Computed values

crystal  space group  case  theory  result
SnSiGe$_{2}$  R3m  carbon dopant on a germanium site (C$_\text{Ge}$) (next to 1 Si and 3 Sn), 25% C doping  PBEsol  electronic density of states near the Fermi level (within about 0.4 eV) 0.117 states/eV per atom
vacancy-ordered double perovskite rubidium hexachlorozirconate  Fm$\bar{3}$m  -  PBEsol  formation energy from the elements -2.0 eV atom⁻¹